{"compound": "hydroxylated α-cristobalite SiO2(101) (single silanols, 4.9 OH/nm²)", "system": "band of the torsion of OH bonded to Si (one mode per cell) at the reacting site after the step O-HfBr3* + NH3 → O-HfBr2(NH2)* + HBr (earlier: HfBr4 binds at O-H and loses Br as HBr), cell covering 1.6 square nanometres", "method": "r2SCAN+rVV10", "remark": "not checked against measurements; the product may have lower forms", "infrared intensity per cell for polarization perpendicular to the surface [km/mol]": 0.0}